w-AlN, Y atom occupying an Al lattice site adjacent to a Li atom occupying an Al lattice site, charge -1, spin 1/2, about Cs symmetry, nucleus: N with 3 Al at 1.82 to 1.84 Å and 1 Li at 1.95 Å, 3.08 Å from the atom with the most spin, mean of 2 alike / PBEsol on HSE06 geometries / isotropic ¹⁴N hyperfine coupling a: 5.46 MHz / axial ¹⁴N hyperfine coupling b (A∥ = a + 2b): 5.39 MHz / net spin on the atom (in its Voronoi cell): 0.112 electrons